Compound & Space group & System & Method & Remark & Electron affinity [eV] & expt. \\
\hline
(100) CsRbTlSb surface & Imm2, no. 44 & 9.2 Å thick & MS-B86bl & - & 1.4 & - \\
(100) CaLa2ThN4 surface & I4/mmm, no. 139 & 7.7 Å thick & DFT-r2SCAN & - & 1.4 & - \\
GaS2 & P-1, no. 2 & ultrathin sheet, 1 monolayer & HSE06+D3 & - & 3.4 & - \\
Mn2CoO6 & P-31m, no. 162 & ultrathin sheet, 1 monolayer & HSE06+D3(BJ) & - & 6.7 & - \\
gamma-MnO2 & C2/m & (001) surface, 15.0 Å film & DFT (LDA) & not the ground state & 6.9 & MnO2 (β, P42/mnm): electron affinity 5.29 eV (pyrolytic, high vacuum after heat treatment) \\
(010) Rb2Pd3S4 surface & Fddd, no. 70 & 5.4 Å thick & DFT (LDA) & - & 3.6 & - \\
(010) BaSI surface & C2/m, no. 12 & 6.4 Å thick & WC & - & 2.2 & - \\
(001) SrAg2Te2 surface & C2/c, no. 15 & 6.8 Å thick & DFT (LDA) & - & 3.8 & - \\
(001) V2TiO5 surface & Cmcm, no. 63 & 14.6 Å thick & DFT-HSE06 & - & 2.9 & - \\
(11-20) MgCrF6 surface & P312, no. 149 & 12.0 Å thick & DFT-r2SCAN & - & 8.7 & - \\
(010) MgY2HfO6 surface & P21/c, no. 14 & 8.5 Å thick & HISS & - & 2.1 & - \\
MoTlOI4 & C2, no. 5 & ultrathin sheet, number of layers: 2 & DFT-HSE06 & not the ground state & 5.0 & - \\
CdCl2-type CdBr2 & R-3m, no. 166 & ultrathin sheet, number of layers: 2 & HSE06@PBE & - & 3.8 & - \\
(010) AgInTe2 surface & Pna21, no. 33 & 4.5 Å thick & N12-SX & - & 3.2 & - \\
(101) tetragonal rutile SnO2 surface & - & 5.3 Å thick & DFT-r2SCAN & - & 6.2 & SnO2 (P42/mnm): electron affinity 4.45 eV \\
(100) Al5P3Sb2 surface & Imm2, no. 44 & 4.1 Å thick & DFT-r2SCAN & - & 3.6 & - \\
BaBiS2F & P4/nmm & (100) surface, 4.2 Å film & HISS+SOC & - & 4.3 & - \\
AuAlClBr3 & - & substitutional Se on the Br site (Se_Br) (site 2 of 3) in a sheet, on 1 of 18 sublattice sites & TASK & doubtful & 5.9 & - \\
(11-20) BaCu2Se2 surface & P-3m1, no. 164 & 4.2 Å thick & MS-B86bl & - & 1.8 & - \\
Ga2PSb & Cm & (010) surface, 6.1 Å film & DFT-r2SCAN & - & 4.8 & - \\
(10-10) Pb3Sn3S2Se4 surface & P-3m1, no. 164 & 10.9 Å thick & DFT-PBEsol & - & 4.2 & - \\
PtS2 & P63mc & sheet, 2 layers & r²SCAN+D3(BJ) & doubtful & 4.8 & - \\
(010) ScIn2N3 surface & Immm, no. 71 & 11.6 Å thick & DFT-PBEsol & - & 3.5 & - \\
WMoS3Se & C2/m & sheet, 2 layers & DFT (LDA) & - & 4.6 & - \\